Q: What does MACE-MPA-0 (machine-learned potential) give for InBi2Se4 [Pbam] (remark: doubtful: it relaxed to a cell whose proportions differ from the given one's by over 8%)?
A: The formation energy per atom is -0.4 eV per atom.

Task: estimate the MACE-MPA-0 (machine-learned potential) result for SrCoMgGa₂ [P4/mmm, no. 123].
Answer: formation energy per atom -0.3 eV per atom

Task: estimate the HSE06 result for Hf₂BiAs [R3̄m, no. 166].
Answer: formation energy per atom -0.6 eV per atom

Q: What does PET-MAD-S 1.6 (machine-learned potential) give for Sr₂HFBr₂ [P4̄m2, no. 115]?
A: The formation energy per atom is -2.6 eV per atom.

Task: estimate the AM05 result for Sr₂RhPtSi₂ [P4̄m2, no. 115] (remark: doubtful: it includes the strain energy of another functional's geometry).
Answer: formation energy per atom -0.8 eV per atom

Task: estimate the optB88-vdW result for MoS₂ [C2/m, no. 12] (remark: doubtful: it includes the strain energy of another functional's geometry).
Answer: formation energy per atom -0.9 eV per atom
In the lab, MoS2 (P63/mmc) shows a formation enthalpy of -276.1 kJ/mol (single crystal, 298 K).

Q: What does rev-vdW-DF2 give for KAs₄N₃O₆ [P6/mmm, no. 191]?
A: The formation energy per atom is -1.0 eV per atom.

Q: What does PBEsol give for Fe₅CoNi₆ [Cmmm, no. 65]?
A: The formation energy per atom is -0.1 eV per atom.

Q: What does SevenNet-l3i5 (machine-learned potential) give for La₄N₂O₃ [C2/m, no. 12]?
A: The formation energy per atom is -2.5 eV per atom.

Q: What does PBEsol give for Sr2Pt3AuGa4 [P-4m2]?
A: The formation energy per atom is -0.8 eV per atom.

Q: What does vdW-DF2 give for Sc₂FeZn₄Ge₂ [I4/mmm, no. 139] (remark: doubtful: it includes the strain energy of another functional's geometry)?
A: The formation energy per atom is -0.3 eV per atom.

Q: What does r2SCAN give for Fe2PtCoNi4 [P4/mmm]?
A: The formation energy per atom is -0.2 eV per atom.

Task: estimate the r2SCAN result for Sc₂MnPt₉ [I4/mmm, no. 139] (I4/mmm atomic arrangement with 56% mixed pairs).
Answer: formation energy per atom -0.9 eV per atom

Q: What does vdW-DF-C09 give for MoPt2S6 [C2/m] (remark: doubtful: it includes the strain energy of another functional's geometry)?
A: The formation energy per atom is -0.6 eV per atom.

Q: What does HSE06 give for TaPt₇ [Fm3̄m, no. 225] (remark: doubtful: it includes the strain energy of another functional's geometry)?
A: The formation energy per atom is -0.4 eV per atom.

Task: estimate the SCAN result for Rh₃Ni₃Ru₂Al₈ [P4/mmm, no. 123] (remark: doubtful: it includes the strain energy of another functional's geometry).
Answer: formation energy per atom -1.0 eV per atom

Task: estimate the SevenNet-l3i5 (machine-learned potential) result for Rh₄CuAl₃ [R3̄m, no. 166].
Answer: formation energy per atom -0.9 eV per atom

Task: estimate the PBEsol result for FeCuSn [Cmcm, no. 63].
Answer: formation energy per atom 0.1 eV per atom

Task: estimate the SOGGA result for Ti₈Ni [I4/mmm, no. 139] (remark: doubtful: it includes the strain energy of another functional's geometry).
Answer: formation energy per atom 0.0 eV per atom

Task: estimate the SCAN+rVV10 result for HfTiSSe₂Te [Pm, no. 6] (remark: doubtful: it includes the strain energy of another functional's geometry).
Answer: formation energy per atom -1.3 eV per atom

Task: estimate the PET-MAD-S 1.6 (machine-learned potential) result for LaCuSb [P6₃/mmc, no. 194].
Answer: formation energy per atom -0.9 eV per atom

Q: What does LDA give for BaPbAl₄O₈ [Pm, no. 6] (remark: doubtful: it includes the strain energy of another functional's geometry)?
A: The formation energy per atom is -3.1 eV per atom.

Q: What does r2SCAN give for SnZn₄S₃Se₂ [Imm2, no. 44]?
A: The formation energy per atom is -0.7 eV per atom.

Task: estimate the PBEsol result for HfHgGa2 [P4/mmm].
Answer: formation energy per atom -0.3 eV per atom

Q: What does MACE-MPA-0 (machine-learned potential) give for MoReSe₄ [P6̄m2, no. 187] (remark: doubtful: it includes the strain energy of another functional's geometry)?
A: The formation energy per atom is -0.4 eV per atom.

Q: What does PBEsol give for SrMnNiGe₂ [F222, no. 22] (atomic ordering with F222 symmetry) (remark: doubtful)?
A: The formation energy per atom is -0.4 eV per atom.

Q: What does PET-MAD-S 1.6 (machine-learned potential) give for K₂ScAlF₄Cl₄ [I4/mmm, no. 139]?
A: The formation energy per atom is -3.1 eV per atom.

Task: estimate the optB88-vdW result for Mg₂HgSe₂Te [Cm, no. 8] (remark: doubtful: it includes the strain energy of another functional's geometry).
Answer: formation energy per atom -0.9 eV per atom

Q: What does r²SCAN+rVV10 give for Sc₄Sb₂Se₉ [Cm, no. 8] (remark: doubtful: it includes the strain energy of another functional's geometry)?
A: The formation energy per atom is -1.4 eV per atom.

Q: What does PET-OMat-S (machine-learned potential) give for Ni₃Co₂ [Cmmm, no. 65]?
A: The formation energy per atom is 0.1 eV per atom.

Q: What does r²SCAN+D3(BJ) give for Bi₂Sb₂S₃Te₃ [P2/m, no. 10]?
A: The formation energy per atom is -0.3 eV per atom.

Task: estimate the HSE06 result for Ta₂NbMo₃ [R3̄m, no. 166].
Answer: formation energy per atom 0.0 eV per atom